DFT results

Crystal  Symmetry  Case  Method  Remark  Result
Nb3VS6  P6322  Cr substitutional on vanadium (Cr_V), 1 in 4  HSE12  -  net magnetic moment of the simulation cell (spin only) 9.008 μB; largest local magnetic moment (spin contribution) 2.909 μB
Y4ScS4  I4/m  -  PET-MAD-S 1.6 (machine-learned potential)  -  C44 36.59 GPa; Poisson's ratio (Voigt–Reuss–Hill average) 0.232; longitudinal sound speed in the polycrystalline material 5.752 km/s; transverse elastic wave velocity in the polycrystal 3.396 km/s; Debye temperature Θ_D from the average sound velocity 397.4 K
Nb3SiN  Cmcm  (110) surface, 12.5 Å film  HISS  -  electronic DOS in a window of about ±0.2 eV centered on the Fermi energy 0.350 states/eV per atom
Ti2VFe  P4/mmm  Ta substitutional on vanadium (Ta_V), 1 in 8  HISS  -  electronic DOS in a window of about ±0.4 eV centered on the Fermi energy 0.467 states/eV per atom
AuAg4In(11-20)  P3m1  4.4 Å film  PBEsol  doubtful  work function 4.6 eV
V7Cr(100)  I4/mmm  4.2 Å film  vdW-DF-C09  -  work function 4.3 eV
Mg3S2Se  Cc  neutral S vacancy defect (VS) (site 1 of 2), 72-atom cell, from the pure elements  MACE-MPA-0 (machine-learned potential)  -  defect formation enthalpy ΔH_f 4.6 eV
Y4PtSe2S  P2/m  Lu substituting for Y (next to 1 Pt, 2 S and 3 Se), 1 in 16  r²SCAN  -  lattice parameter along the a axis 7.080 Å; b 3.978 Å; c lattice constant 7.122 Å; mean dopant–neighbour distance over the 6 closest atoms 2.836 Å; relative change in volume per atom -0.376 %
PdPt3Ge2  Pmc21  -  r²SCAN  -  E_f -0.4 eV atom⁻¹
LaPd2Ga(10-10)  P63/mmc  11.4 Å film  vdW-DF3-opt1  -  work function 3.7 eV
Au10Zn2Bi  P-1  Ga substitutional on Zn (GaZn) (site 1 of 2), 1 in 4  mBEEF  -  electronic DOS in a window of about ±0.4 eV centered on the Fermi energy 0.325 states/eV per atom
Pb6CdTe7  I4/mmm  neutral Te vacancy defect (VTe) (site 2 of 4), 28-atom cell, from the pure elements  PBEsol  -  defect formation enthalpy ΔH_f 2.0 eV
HfCuAl2  P4/mmm  neutral Cu-on-Hf antisite defect (CuHf), 32-atom cell, from the pure elements  r2SCAN+SOC  doubtful: it includes the strain energy of another functional's geometry  defect formation enthalpy ΔH_f 2.1 eV
Zr4SnSe5Te5  P3m1  As substitutional on Te (AsTe) (site 5 of 5), 1 in 15  LDA  doubtful: it includes the strain energy of another functional's geometry  ΔE_sub 1.2 eV
V7Ru5(010)  Cmmm  18.9 Å film  HISS  -  calculated energy gap 0.0 eV
Mg14InSn  P4/mmm  Ag substitutional on Mg (AgMg) (site 2 of 5), 1 in 28  HSE06  -  electronic DOS in a window of about ±0.4 eV centered on the Fermi energy 0.337 states/eV per atom